Simulation summary

We ran r2SCAN on amorphous Si0.6B0.4O0.72N0.72 on Ge (remark: a learned potential made the glass; this method failed its lab check) and found that its mass density of the insulator is 2.276 g/cm3 and its electronic dielectric constant of the gate insulator is 2.760.

When amorphous La2Si2O7 on 4H-SiC is calculated with r2SCAN (remark: a learned potential made the glass), the mass density of the insulator is 4.480 g/cm3 and the electronic dielectric constant of the gate insulator is 3.163.